Calculated properties

Calculations on gas-phase BF2Cl fragmenting into BF2 and atomic chlorine with B2GP-PLYP-D3(BJ)//ωB97X-D3(BJ) (remark: not checked against measurements) yield a 0 K bond dissociation energy of 5.13 eV.
Calculations on the ligand transfer F* + SiCl3(CH3) → Cl* + SiFCl2(CH3), which hands Cl to a top Hf atom (originally bonded to 5 F and 3 O) on F-covered monoclinic HfO2(-111), 18.3 F atoms/nm² (1.31 nm^2 surface supercell) with r2SCAN+rVV10 (remark: the product has a lower form; the starting site has a lower form; the surface is metastable, as it has a lower form) yield a Cl-Hf distance of the newly formed bond in the product of 2.61 angstrom.
Calculations on a Ga atom (with a share of the trapped electrons; neighbours O at 1.86, 1.89 and 1.97 Å; nearest metal Ga at 2.58 Å; 1.31 Å from the defect) at an O vacancy (charge 0; the missing O was bonded to 2 Ga and 1 Zn; nearest metals Ga at 1.3 Å, Ga at 1.3 Å, Zn at 3.0 Å, Zn at 3.0 Å and Zn at 3.5 Å) in a-InGaZnO (In:Ga:Zn = 1:3:6) with r2SCAN meta-GGA (remark: not checked against measurements; a learned potential made the glass; includes a lasting rearrangement of the glass; with the core hole its sign may differ) yield an initial-state Ga 1s core-level shift (CLS) from the mean Ga binding energy in the defect-free film of -0.02 eV and a ΔE_B(Ga 1s, initial state) with respect to the same site in the defect-free cell of 0.02 eV.
Calculations on an ordered monolayer of the silanetriol C6H8O3Si (O-H* + R-Si(OH)3 → O-Si(OH)2R* + H2O, R = phenyl) on α-cristobalite SiO2(101) (4.9 single silanols/nm²) with rev-vdW-DF2 (remark: not checked against measurements; the silanes aren't cross-linked; a small difference, which magnifies errors; at one density or more, includes a rearrangement of the surface) yield an incremental reaction energy per added molecule (2.45 → 4.90 nm⁻², negative if exothermic) of -0.6 eV.
With PBEsol on rescaled r2SCAN geometries, we obtain for the Mo_Cu + H_i defect complex in copper [Fm-3m] (4.04 Å pair in a 108-site cell, 1 host atom common to both first shells, H–Cu coordination number 6) (remark: not checked against measurements) an E_bind (> 0 attractive, < 0 repulsive) of 0.044 eV.
Calculations on interstitial H near the interface of amorphous Al2O3 on amorphous InGaZnO4 (1.7 Å into the amorphous InGaZnO4 from interface 1, bonded to 1 O at charge +1, bonded to 2 In at charge -1) with HSE06 hybrid DFT (remark: one site in one model; its depth differs with its charge) yield a net spin polarization N↑ − N↓ in charge state -1 of 0.00 Bohr magnetons, a nearest-neighbor distance of the H atom, to In, charge state -1 of 1.849 angstrom and an IAO partial charge on H (charge state -1) of -0.21 e.
With HSE06 on r2SCAN geometries, we obtain for an O atom (bonded to 1 In, 1 Ga and 2 Zn at 1.85 to 2.55 Å) in underdense amorphous InGaZnO4 of density 5.53 g/cm³ (defect-free, melt-quenched sample 1) (remark: such values missed their lab check; a learned potential made the glass; the sign means little, as η is near 1) a C_Q(¹⁷O) of 2.04 MHz.
With HSE06 hybrid DFT, we obtain for B_C–B_Si in 4H-carborundum (4H polytype, charge -1, spin 1/2, on the hexagonal site of Si and the quasi-cubic site of C, about Cs symmetry, nucleus: B with 3 Si at 1.93 to 1.94 Å and 1 B at 2.05 Å, part of the defect and with the most spin) (remark: in a test radical the isotropic part was over 25% off the all-electron value) a ¹¹B Fermi contact term A_iso of 51.5 MHz and a dipolar hyperfine coupling T of ¹¹B (A∥ = a_iso + 2T) of 25.0 MHz.
With transition-state theory on rev-vdW-DF2//r2SCAN+rVV10, we obtain for bis(ethylcyclopentadienyl)ruthenium adsorbed on a full inhibitor layer of pyridine (bound by pyridine → C5H4N* + ½ H2; 4.7 per nm²) on pristine W(110) (surface cell area 1.48 nm², p = 10 Pa) (remark: not checked against measurements; with estimated vibrations) a lg θ_eq for molecular adsorption at 250 °C, with no reactions considered of -8.9.
With ωB97M-V without VV10//ωB97X-D3(BJ), we obtain for gaseous IrH(PF3)2 (name: hydridobis(trifluorophosphine)iridium) (remark: not checked against measurements) a mean static electronic polarizability ⟨α⟩ of 13.3 Å3.
Calculations on the reaction O-H* + SiMe3(NMe2) → O-SiMe3* + HNMe2 (first ligand exchange) on hydroxylated (111) surface of bixbyite-type In2O3, bearing 3.4 bridging OH groups per square nanometre (periodic surface cell, 1.78 nm²) with RPBE//r2SCAN+rVV10 (remark: not checked against measurements) yield an adsorption energy prior to reaction, negative for binding of 0.03 eV, an energy of the separated products relative to the separated reactants of 0.04 eV, a reaction energy at the most stable site found, from separated reactants to separated products of -0.51 eV, an energy of the adsorbed products relative to the separated reactants, before desorption of 0.19 eV and a product desorption energy of -0.16 eV.
Calculations on a 5-layer stack of MoS2 in AbA BcB CbC BcB AbA stacking (stacking sequence read from the bottom up, capital letters denote anions) with rev-vdW-DF2 with spin-orbit coupling (remark: not checked against measurements) yield a ⟨φ⟩_2 − ⟨φ⟩_1 (layer averages of the electrostatic potential at the atoms, numbered from the lowest layer) of -53.0 mV, a ⟨φ⟩_3 − ⟨φ⟩_2 (layer averages of the electrostatic potential at the atoms, numbered from the lowest layer) of -1.5 mV, a ⟨φ⟩_4 − ⟨φ⟩_3 (layer averages of the electrostatic potential at the atoms, numbered from the lowest layer) of 1.5 mV and a ⟨φ⟩_5 − ⟨φ⟩_4 (layer averages of the electrostatic potential at the atoms, numbered from the lowest layer) of 53.0 mV.
With PBE0-D3(BJ), we obtain for the gas-phase reaction Ti(NMe2)(OMe)3 → Ti(NMe2)(OMe)2 + OMe (remark: not checked against measurements) a ΔH_diss(298 K) of the bond of 378.3 kJ mol⁻¹ and a reaction entropy ΔS_r (298 K, 1 bar) of 166 J/(mol K).
Calculations on gaseous MnBr(CO)2 (name: bromodicarbonylmanganese) with r2SCAN-D4//ωB97X-D3(BJ) (remark: not checked against measurements) yield a first vertical ionization energy of 7.78 eV, an adiabatic ionisation potential (AIP) of 7.47 eV and a VEA of 1.62 eV.
Calculations on Cu_i in rutile tin(IV) oxide with DD-RSH-CAM (remark: a lower state may be missing; less sure for a partly filled d or f shell; the carriers may be the host's own; a charge may not be stable; the host's gap may be too wide; this method missed its lab check) yield a (3+/2+) charge transition level above the VBM of 0.44 eV and a (3+/2+) charge transition level below the CBM of 3.71 eV.
With RPBE//rev-vdW-DF2, we obtain for AlBr2 adsorbed on the Mo(111) surface (remark: the same calculation in rev-vdW-DF2 missed its lab check; some starts fell apart, so it may be short-lived) a formation energy with Al(s), HBr(g) and H2(g) as reference states of -4.39 eV.
Calculations on monolayer ZrS2 on monolayer GaSe in antiparallel AbbA CbA stacking (bottom-up stacking notation, uppercase anions, strained into a commensurate 1×1 cell) with HSE06-D3(BJ) on r2SCAN+rVV10 geometries (remark: not checked against measurements) yield an electrostatic potential offset between vacuum plateaus (top minus bottom) of -16.8 mV.
With DD-PBE0 on HSE06 geometries, we obtain for Al_Si–B_Si in diamond cubic elemental silicon [Fd-3m] (charge -1, spin 1/2, about C3v symmetry, nucleus: Si with 4 Si at 2.36 to 2.40 Å, 3.61 Å from the atom with the most spin, mean of 3 alike) (remark: probably depends on the cell's size) an integrated spin magnetization in the atom's Voronoi volume of 0.039 electrons.
Calculations on the reaction Ta((CH3)3CNH)(NH)* → Ta((CH3)3CNH)N* + H* on N-terminated ε-TaN(10-11) with rev-vdW-DF2 yield a nitrogen-hydrogen distance in the activated complex (bond being broken) of 1.30 angstrom, a TS imaginary mode frequency with a frozen slab (absolute value) of 1262 1/cm, a q_Bader(ads) at the TS of 0.23 e and a ZPE correction to E_a,fwd of -0.14 eV.
Calculations on the initial uptake of (ethylcyclopentadienyl)(pyrrolyl)ruthenium after the inhibitor aniline (100 Pa; a layer with a one-molecule gap in each cell wherever it stays) on bare Ru(0001) vs. methylated amorphous SiO2 standing in for SiOCH, σ(Si-CH3) = 2.8 nm⁻², σ(OH) = 1.4 nm⁻² (partial pressure of the precursor: 10 Pa) with transition-state theory on rev-vdW-DF2//r2SCAN+rVV10 (no better than guessing on published processes) (remark: this method missed its lab check on sticking probabilities; first steps on ideal surfaces, not a film's selectivity; one patch of a glass that a learned potential made; the slab may have a lower form; this approach missed its lab check on selectivity; uptake on Ru(0001) may be too high; uptake on SiOCH is rough) yield a lg of the substrate-to-substrate uptake rate ratio, Ru(0001) divided by SiOCH, T = 150 °C of 12.8, a lg of the substrate-to-substrate uptake rate ratio, Ru(0001) divided by SiOCH, T = 250 °C of 10.5 and a lg of the substrate-to-substrate uptake rate ratio, Ru(0001) divided by SiOCH, T = 350 °C of 9.0.
Calculations on one He atom in BPSG oxide with atomic ratios B/Si = 3/14 and P/Si = 2/14 (simulation cell Si28B6P4O75) (at one cell's bottleneck, in a ring of 5 Si, 3 B, 1 P and 9 O atoms, centred 1.91 Å from the nearest atom of the undisturbed glass, closest contact He to B 2.22 Å, at the transition state) with r2SCAN+rVV10 (remark: the glass is a bond-switching model) yield a rigid-host harmonic ω_max of the guest of 480 1/cm and a harmonic vibrational frequency of the guest's 2nd highest mode with the glass atoms frozen of 270 1/cm.
Calculations on an In atom (neighbours O at 2.06, 2.07, 2.10 and 2.15 Å; H at 1.87 Å; nearest metal In at 3.32 Å; 1.87 Å from the defect) at an O vacancy holding one H (charge -1; as H on metal; the missing O was bonded to 3 In and 1 Ga; nearest metals Ga at 1.6 Å, In at 1.7 Å, In at 2.3 Å, In at 2.5 Å and Ga at 3.7 Å) in amorphous In-Ga-Zn oxide (In:Ga:Zn = 3:2:1) with HSE06 on r2SCAN geometries (remark: such values missed their lab check, which had only other elements; a learned potential made the glass; it may ionize in a larger cell; metals trap two of the electrons, and in HSE06 such forms are almost never as stable as charge +1) yield an indium-115 quadrupolar coupling C_Q of 117 MHz and an electric field gradient asymmetry parameter of 0.74.
With r2SCAN+rVV10, we obtain for EtCOOH adsorbed on TiN(111), with a full layer of O in the places of the next N, and H on one O in three (not dissociated, surface concentration 1.08E14 cm-2) (remark: an idealized termination) a r_min(H···O), hydrogen bond O–H···O with adsorbate as H donor of 1.61 angstrom, a largest Δd(O-H) on adsorption of 0.042 angstrom, a largest Δd(C-O) on adsorption of -0.031 angstrom and a largest Δd(C-C) on adsorption of 0.018 angstrom.
With GGA-PBEsol, we obtain for carbon at the commensurate interface between Cu(111) and the Ta-terminated (0001) surface of trigonal Ta2N (one impurity atom per 0.72 nm², near-coincidence match of 13:9 surface cells, in-plane rotation 13.9°, misfit accommodated by straining Ta2N -1.2% and -1.2%) (remark: the same calculation in r2SCAN missed its lab check; an idealized interface, with no sites tried inside the Ta2N; the conductor would break within itself first) a ΔW_sep per solute atom (Rice-Wang), solute on the Ta2N fracture surface, negative for embrittlement of -0.72 eV.
With RPBE//rev-vdW-DF2, we obtain for the surface reaction Ni(CH3C(O)CHC(CH2)O)_ads → Ni_ads + CH3C(O)CHC(CH2)O_ads on Ni(111) a forward activation barrier from the adsorbed reactant of 0.92 eV.
With transition-state theory on optB88-vdW//r2SCAN+rVV10, we obtain for the reaction Hf(NEtMe)4 → C12H31HfN4* + H* (by C-H scission; Hf(NEtMe)4 = tetrakis(ethylmethylamido)hafnium) at a full inhibitor layer of 3-hexyne (bound by hexyne → C6H9* + ½ H2; 3.2 per nm²), less one molecule per cell, on pristine Ru(0001) (surface cell area 1.57 nm², p = 10 Pa) (remark: not checked against measurements; an unconfirmed saddle; with estimated vibrations) an Arrhenius activation energy for reaction from the adsorbed state (250 °C) of 0.80 eV, a decadic logarithm of the rate coefficient in s⁻¹ for reaction out of the adsorbed state at 250 °C of 2.1 and a decadic logarithm of the reaction probability per incident molecule at 250 °C of -10.5.
With harmonic transition-state theory on optB88-vdW//rev-vdW-DF2, we obtain for the reaction NbHCp2* → NbCp2* + H* on Si-terminated NbSi2(10-12) (remark: the same calculation in rev-vdW-DF2 missed its lab check on barriers; the surface itself rearranges; the barrier may be far too high, as the path may not begin at the reactant's lowest pose) a log10 of the forward rate constant in s⁻¹ at 200 °C of 3.9, a log10 of the forward rate constant in s⁻¹ at 300 °C of 5.5, a log10 of the forward rate constant in s⁻¹ at 400 °C of 6.7 and a log10 of the reverse rate constant in s⁻¹ at 300 °C, per site at unit coverages of 6.2.
Calculations on rutile TiO2 with 1 Si for Ti in 8 formula units ((110) film clamped to the lattice of IrO2, space group Cm, the ideal rutile cell's axes a ≤ b, single domain at 0 K and fixed strain) with DFT-LDA (remark: the same calculation in r2SCAN+rVV10 missed its lab check; for one orientation of the dopants; the cell is polar, so this may be a frozen ferroelectric's response; undoped rutile TiO2 comes out much too soft) yield a smallest principal value of the zero-frequency dielectric tensor of 43.4, a middle eigenvalue of the static dielectric tensor of 58.1 and a largest eigenvalue of the static dielectric tensor of 62.4.
Calculations on the Al-rich antiphase boundary formed on (1 1 1) between domains of CsCl-type RuAl displaced by 1/2[1 -1 1] with GGA-PBEsol (remark: not checked against measurements) yield an antiphase boundary (APB) energy in equilibrium with elemental Al of -0.082 J m⁻².
With DFT-LDA, we obtain for tetragonal (P42/nmc) HfO2 with V on 12.5% of the cation sites and compensating vacancies on 3.12% of the cation sites (stress-free, one quasi-random Hf27V4O64 cell) (remark: the same calculation in r2SCAN+rVV10 missed its lab check; the tetragonal cell is distorted, and is tetragonal only on average) a mean strain-clamped static permittivity, electronic plus ionic of 28.4, a smallest principal component of the clamped static dielectric tensor of 20.3, an intermediate principal low-frequency dielectric constant at constant strain, ionic plus electronic of 29.0 and a maximum principal value of the clamped static dielectric tensor (constant strain) of 35.9.
With PBEsol at r2SCAN's lattice, we obtain for F_N in wurtzite gallium mononitride [P6_3mc] (charge +2, C3v symmetry, atom: the defect's F, with 4 Ga as neighbours) a highest local vibrational mode (LVM) frequency with only this atom allowed to move (72-site supercell, single-k-point sampling) of 228 1/cm.
Calculations on N substituting for O close to the interface between amorphous Al2O3 and bixbyite In2O3(001) (0.1 Å inside the bixbyite In2O3 layer, measured from interface 1) with r2SCAN meta-GGA (remark: one site in one model; the same calculation in HSE06 missed its lab check) yield a 0/-1 transition level above the VBM of bixbyite In2O3 of 1.23 eV.